| Compound | Symmetry | System | Method | Volume per atom [Å3/atom] |
|---|---|---|---|---|
| CoSi | Fm-3m | - | DFT (PBEsol) | 12.2 |
| Nb5O12 | C2 | - | DFT (PBE) | 16.9 |
| WMoS3Te | P3m1 | -1.5% biaxial strain in the (0001) plane | PBE+D3(BJ) | 18.4 |
| ZrSi5C6 | P3m1 | - | PET-OMat-S (machine-learned potential) | 11.4 |
| Ga3InAs4 | P-43m | - | DFT (PBEsol) | 24.0 |
| InAlO3 | P63/mmc | under 4.5 GPa pressure | PET-OMat-S (machine-learned potential) | 11.0 |
| Sn4C3Ge | P3m1 | -1.5% biaxial strain in the (11-20) plane | DFT (PBEsol) | 18.2 |
| ScGaN2 | Imma | - | MACE-MPA-0 (machine-learned potential) | 10.7 |